crystal  system  method  remark  result
isolated system of one neutral vanadium atom and one neutral tantalum atom  lowest electronic state found, interaction energy divided by the bare nuclear Coulomb repulsion  scalar-relativistic r²SCAN  not checked against measurements; r2SCAN's free V atom has a configuration that isn't the lowest in CCSD(T); lacks spin-orbit coupling, which matters here  screening function (1 Å apart) 0.00499; screening function (1.1 Å apart) 0.00321; screening function (1.2 Å apart) 0.00202; screening function (1.3 Å apart) 0.00120; screening function (1.4 Å apart) 0.000662; screening function (1.5 Å apart) 0.000292
an isolated pair of neutral Sn and Te atoms  lowest electronic state found, the interaction energy over the bare nuclei's repulsion  scalar-relativistic r²SCAN  not checked against measurements  screening function (1.4 Å apart) 0.00199; screening function (1.5 Å apart) 0.00140; screening function (1.6 Å apart) 0.000954; screening function (1.8 Å apart) 0.000364; screening function (2 Å apart) 2.38e-05; screening function (2.2 Å apart) -0.000162
isolated system of one neutral palladium atom and one neutral iodine atom  lowest electronic state found, interaction energy divided by the bare nuclear Coulomb repulsion  scalar-relativistic r²SCAN  not checked against measurements  screening function (0.35 Å apart) 0.0907; screening function (0.4 Å apart) 0.0718; screening function (0.45 Å apart) 0.0585; screening function (0.5 Å apart) 0.0484; screening function (0.6 Å apart) 0.0330; screening function (0.7 Å apart) 0.0222
isolated system of one neutral strontium atom and one neutral mercury atom  lowest electronic state found, interaction energy divided by the bare nuclear Coulomb repulsion  scalar-relativistic r²SCAN  not checked against measurements  screening function (0.8 Å apart) 0.0125; screening function (0.9 Å apart) 0.00865; screening function (1 Å apart) 0.00603; screening function (1.1 Å apart) 0.00427; screening function (1.2 Å apart) 0.00306; screening function (1.3 Å apart) 0.00222